r²SCAN+rVV10 predicts that a surface Mo atom (bonded to 2 O and 10 Mo, and to Zn of the adsorbate; 1.1 Å below the adsorbate-free surface's top heavy atom) beside intact adsorbed ZnEt2 on Mo(110) with one threefold-site O atom per two top-layer Mo atoms (2×1 periodicity) (adsorbed at a surface density of 0.89 × 10¹⁴ per cm²) (remark: at best metastable, as a reacted form is lower) has a shortest Mo–O bond of 2.04 Å, a longest Mo–O bond of 2.05 Å, a lower end of the Mo–Mo bond-length range of 2.61 Å, a maximum Mo–Mo bond length of 3.24 Å and a Mo–Zn bond length to the adsorbate of 2.91 Å.